| Formula | Case | Theory | Remark | Gibbs free energy of reaction at 500 K and 1 bar [kJ/mol] | Gibbs free energy of reaction at 700 K and 1 bar [kJ/mol] |
|---|---|---|---|---|---|
| the gas-phase reaction Zr(OMe)4(NHMe2) → Zr(OMe)4 + HNMe2 | - | ωB97M-V//PBE0-D3(BJ) | not checked against measurements | -7 | -38 |
| gas-phase reaction Sr(NEt2)2 → Sr(NHEt)(NEt2) + C2H4 | - | ωB97M-V//PBE0-D3(BJ) | not checked against measurements | 2 | -32 |
| gas-phase reaction Co(triaz)3 → Co(triaz)2 + triaz | triaz: 1,3-diisopropyltriazenido | ωB97M-V//PBE0-D3(BJ) | not checked against measurements; the functionals disagree widely; a ground state's spin is unsure | 46 | -13 |